DFT results

formula & space group & system & method & remark & result \\
\hline
4H-SiC & P63mc & B on Si's site next to a vacancy of C, on the hexagonal site of C and the quasi-cubic site of Si, net spin 0 μB at charge +1 and 1 μB at charge 0, in a metastable form at charge +1 & HISS & such barriers missed their lab check, and real ones can be far lower & Marcus electron-capture barrier, q = +1 0.24 eV; classical h⁺ capture barrier (CCD curve crossing, q_initial = 0) 2.38 eV; activation barrier for capture of a hole at charge 0, Marcus model 1.69 eV \\
monoclinic HfO2 & P21/c & N replacing O, on the O site with 3 Hf neighbours at a mean 2.08 Å, net spin 1 μB at charge 0 and 0 μB at charge -1, in a metastable form at charge -1 & hybrid DFT (HSE06) & one charge is never the lowest (negative U); the host also self-traps holes; such barriers missed their lab check, and real ones can be far lower & activation barrier for capture of a hole at charge -1, Marcus model 0.21 eV \\
bixbyite In2O3 & - & native O interstitial, net spin 1 μB at charge -1 and 0 μB at charge -2 & hybrid DFT (HSE06) & one charge is never the lowest (negative U); the host also self-traps holes; such barriers missed their lab check, and real ones can be far lower & activation barrier for capture of a hole at charge -2, Marcus model 0.11 eV \\
β-Si3N4 & - & vacant Si site, net spin 0 μB at charge -2 and 1 μB at charge -3 & DD-r2SCAN & a lower electronic state was found; other motions may carry the capture; one vibration describes it poorly; such barriers missed their lab check, and real ones can be far lower & activation barrier for capture of a hole at charge -3, Marcus model 0.01 eV \\
wurtzite GaN & P63mc & interstitial Mo, net spin 3 μB at charge +3 and 2 μB at charge +2 & HISS & such barriers missed their lab check, and real ones can be far lower & Marcus electron-capture barrier, q = +3 0.57 eV; classical h⁺ capture barrier (CCD curve crossing, q_initial = +2) 0.55 eV; activation barrier for capture of a hole at charge +2, Marcus model 0.47 eV \\
monoclinic ZrO2 & P21/c & Ge on Zr's site, net spin 0 μB at charge 0 and 1 μB at charge -1 & HISS & one charge is never the lowest (negative U); the host also self-traps holes; from an extrapolated curve; such barriers missed their lab check, and real ones can be far lower & activation barrier for capture of a hole at charge -1, Marcus model 0.72 eV \\
Si & - & complex of Se on a lattice site and O at an interstitial site, net spin 0 μB at charge +2 and 1 μB at charge +1 & DD-r2SCAN & such barriers missed their lab check, and real ones can be far lower & Marcus electron-capture barrier, q = +2 1.78 eV; classical h⁺ capture barrier (CCD curve crossing, q_initial = +1) 1.22 eV; activation barrier for capture of a hole at charge +1, Marcus model 1.14 eV \\
corundum (Al2O3) & - & Ru replacing Al, net spin 2 μB at charge +1 and 1 μB at charge 0 & DD-r2SCAN & such barriers missed their lab check, and real ones can be far lower & activation barrier for capture of a hole at charge 0, Marcus model 1.51 eV \\